Computed values

In-Ga-Zn oxide (amorphous, 4:1:1 metal atomic ratio), O atom (bonded to 3 In and 1 Ga; 2.93 Å from the defect) at an O vacancy (charge +2; the missing O was bonded to 2 In and 1 Ga; nearest metals In at 2.3 Å, Ga at 2.6 Å, In at 2.8 Å, Zn at 3.0 Å and In at 3.8 Å) by r2SCAN (remark: not checked against measurements; a learned potential made the glass; without the cell's charged background, about 0.2 eV higher per unit of positive charge; with the core hole its sign may differ) → ΔE_B(O 1s, initial state) with respect to the pristine-film O average 0.19 eV, initial-state ΔBE(O 1s) vs. the same atom without the defect 0.32 eV
a-In-Zn-O (cation ratio In:Zn = 5:1), O atom (bonded to 4 In; 2.85 Å from the defect) at an O vacancy holding one H (charge +1; as H on metal; the missing O was bonded to 2 In and 1 Zn; nearest metals Zn at 1.9 Å, In at 2.2 Å, In at 2.6 Å, Zn at 2.7 Å and In at 3.3 Å) by r2SCAN (remark: not checked against measurements; a learned potential made the glass; includes a lasting rearrangement of the glass; without the cell's charged background, about 0.2 eV higher per unit of positive charge; with the core hole its sign may differ) → ΔE_B(O 1s, initial state) with respect to the pristine-film O average -0.05 eV, initial-state ΔBE(O 1s) vs. the same atom without the defect -0.08 eV
In-Ga-Zn oxide (amorphous, 1:4:1 metal atomic ratio), O atom (bonded to 1 In, 2 Ga and 1 Zn; 3.58 Å from the defect) at an O vacancy (charge +2; the missing O was bonded to 2 In and 1 Ga; nearest metals In at 2.3 Å, Ga at 2.7 Å, In at 2.8 Å, Ga at 3.1 Å and Ga at 3.3 Å) by r2SCAN (remark: not checked against measurements; a learned potential made the glass; without the cell's charged background, about 0.2 eV higher per unit of positive charge; with the core hole its sign may differ) → ΔE_B(O 1s, initial state) with respect to the pristine-film O average 0.35 eV, initial-state ΔBE(O 1s) vs. the same atom without the defect 0.01 eV
amorphous In-Ga oxide (In:Ga = 1:2), O atom (bonded to 2 In and 1 Ga; 3.27 Å from the defect) at an O vacancy (charge 0; the missing O was bonded to 1 In and 2 Ga; nearest metals Ga at 1.2 Å, In at 2.2 Å, Ga at 2.6 Å, Ga at 2.8 Å and Ga at 3.5 Å) by r2SCAN (remark: not checked against measurements; a learned potential made the glass; with the core hole its sign may differ) → ΔE_B(O 1s, initial state) with respect to the pristine-film O average -0.36 eV, initial-state ΔBE(O 1s) vs. the same atom without the defect 0.12 eV
amorphous In-Zn oxide (In:Zn = 2:1), O atom (bonded to 4 In; 2.77 Å from the defect) at an O vacancy holding one H (charge +1; as H on metal; the missing O was bonded to 3 In and 1 Zn; nearest metals In at 2.1 Å, In at 2.2 Å, In at 2.5 Å, Zn at 2.7 Å and In at 3.6 Å) by r2SCAN (remark: not checked against measurements; a learned potential made the glass; includes a lasting rearrangement of the glass; without the cell's charged background, about 0.2 eV higher per unit of positive charge; with the core hole its sign may differ) → ΔE_B(O 1s, initial state) with respect to the pristine-film O average 0.17 eV, initial-state ΔBE(O 1s) vs. the same atom without the defect 0.23 eV
In-Ga-Zn oxide (amorphous, 1:1:4 metal atomic ratio), O atom (bonded to 1 In, 1 Ga and 2 Zn; to 1 In, 1 Ga and 1 Zn without the defect; 2.86 Å from the defect) at interstitial H (charge -1; as H on metal; nearest metals In at 1.8 Å, In at 2.1 Å, Zn at 2.2 Å, Zn at 2.4 Å and Zn at 3.2 Å) by r2SCAN (remark: not checked against measurements; a learned potential made the glass; usually not the lowest form at this charge; without the cell's charged background, about 0.2 eV higher per unit of positive charge; with the core hole its sign may differ) → ΔE_B(O 1s, initial state) with respect to the pristine-film O average -0.31 eV, initial-state ΔBE(O 1s) vs. the same atom without the defect -0.18 eV
a-In-Ga-O (cation ratio In:Ga = 2:1), O atom (bonded to 2 In and 1 Ga; 3.43 Å from the defect) at interstitial H (charge +1; as a hydroxyl; nearest metals In at 2.5 Å, In at 2.6 Å, Ga at 2.6 Å, In at 3.0 Å and In at 3.3 Å) by r2SCAN (remark: not checked against measurements; a learned potential made the glass; without the cell's charged background, about 0.2 eV higher per unit of positive charge; with the core hole its sign may differ) → ΔE_B(O 1s, initial state) with respect to the pristine-film O average -0.15 eV, initial-state ΔBE(O 1s) vs. the same atom without the defect 0.16 eV
In-Ga-Zn oxide (amorphous, 1:2:1 metal atomic ratio), O atom (bonded to 2 In and 1 Zn; 2.93 Å from the defect) at an O vacancy holding one H (charge -1; as H on metal; the missing O was bonded to 2 In, 1 Ga and 1 Zn; nearest metals Zn at 1.9 Å, In at 2.3 Å, In at 2.3 Å, Ga at 2.5 Å and In at 3.4 Å) by r2SCAN (remark: not checked against measurements; a learned potential made the glass; it may ionize in a larger cell; metals trap two of the electrons, and in HSE06 such forms are almost never as stable as charge +1; without the cell's charged background, about 0.2 eV higher per unit of positive charge; with the core hole its sign may differ) → ΔE_B(O 1s, initial state) with respect to the pristine-film O average -0.81 eV, initial-state ΔBE(O 1s) vs. the same atom without the defect -0.17 eV